Within r2SCAN, hexagonal V$_{4}$GaGeC$_{2}$ (P$\bar{6}$m2, no. 187) is found to have a stiffness matrix element C$_{11}$ of 332 GPa, a stiffness matrix element C$_{12}$ of 98.2 GPa, a stiffness matrix element C$_{13}$ of 145 GPa, a stiffness matrix element C$_{33}$ of 320 GPa and a stiffness matrix element C$_{44}$ of 160 GPa. Within r²SCAN+rVV10, V2Se9 (C2/c) is found to have a stiffness matrix element C$_{44}$ of 2.1 GPa, a stiffness matrix element C$_{55}$ of 18.8 GPa, a stiffness matrix element C$_{66}$ of 7.5 GPa, a stiffness matrix element C$_{15}$ of 9.5 GPa, a stiffness matrix element C$_{25}$ of 3.5 GPa and a stiffness matrix element C$_{35}$ of 10.4 GPa. Hg2CdO2(SeO4) (P-1) was studied in r2SCAN, where its stiffness matrix element C$_{45}$ equals 1.6 GPa, its stiffness matrix element C$_{46}$ equals -3.4 GPa and its stiffness matrix element C$_{56}$ equals -1.6 GPa. orthorhombic ScNiAl (Pnma, no. 62) was studied in r2SCAN, where its stiffness matrix element C$_{44}$ equals 80.4 GPa, its stiffness matrix element C$_{55}$ equals 15.4 GPa and its stiffness matrix element C$_{66}$ equals 56.0 GPa. monoclinic La$_{8}$In$_{2}$Bi (C2/m, no. 12) was studied in r2SCAN, where its stiffness matrix element C$_{11}$ equals 69.7 GPa, its stiffness matrix element C$_{12}$ equals 31.1 GPa, its stiffness matrix element C$_{13}$ equals 23.2 GPa, its stiffness matrix element C$_{22}$ equals 50.3 GPa, its stiffness matrix element C$_{23}$ equals 19.2 GPa and its stiffness matrix element C$_{33}$ equals 69.9 GPa. Within r2SCAN, cubic ScPtZn$_{3}$ (Pm$\bar{3}$m, no. 221) is found to have a stiffness matrix element C$_{11}$ of 153 GPa, a stiffness matrix element C$_{12}$ of 103 GPa and a stiffness matrix element C$_{44}$ of 89.1 GPa. Within r2SCAN, BaCa2Zn6 (P6/mmm) is found to have a stiffness matrix element C$_{11}$ of 75.5 GPa, a stiffness matrix element C$_{12}$ of 34.7 GPa, a stiffness matrix element C$_{13}$ of 30.2 GPa, a stiffness matrix element C$_{33}$ of 34.3 GPa and a stiffness matrix element C$_{44}$ of 15.2 GPa. monoclinic K$_{3}$La$_{2}$BiS$_{6}$ (C2/m, no. 12) was studied in r²SCAN+rVV10, where its stiffness matrix element C$_{46}$ equals 9.9 GPa. Within r²SCAN+rVV10, monoclinic La$_{6}$AsP$_{3}$S$_{2}$ (C2/m, no. 12) is found to have a stiffness matrix element C$_{46}$ of -10.1 GPa. Within r²SCAN+rVV10, monoclinic SbTeI (antimony telluroiodide) (C2/m, no. 12) is found to have a stiffness matrix element C$_{11}$ of 26.7 GPa, a stiffness matrix element C$_{12}$ of 12.3 GPa, a stiffness matrix element C$_{13}$ of 12.0 GPa, a stiffness matrix element C$_{22}$ of 53.3 GPa, a stiffness matrix element C$_{23}$ of 11.6 GPa and a stiffness matrix element C$_{33}$ of 40.9 GPa. monoclinic Ca$_{2}$Zr$_{3}$O$_{8}$ (C2/m, no. 12) was studied in r2SCAN, where its stiffness matrix element C$_{11}$ equals 172 GPa, its stiffness matrix element C$_{12}$ equals 61.3 GPa, its stiffness matrix element C$_{13}$ equals 81.3 GPa, its stiffness matrix element C$_{22}$ equals 258 GPa, its stiffness matrix element C$_{23}$ equals 107 GPa and its stiffness matrix element C$_{33}$ equals 207 GPa. orthorhombic RhGa$_{3}$ (Cmcm, no. 63) was studied in r2SCAN, where its stiffness matrix element C$_{11}$ equals 102 GPa, its stiffness matrix element C$_{12}$ equals 108 GPa, its stiffness matrix element C$_{13}$ equals 100 GPa, its stiffness matrix element C$_{22}$ equals 271 GPa, its stiffness matrix element C$_{23}$ equals 80.4 GPa and its stiffness matrix element C$_{33}$ equals 170 GPa.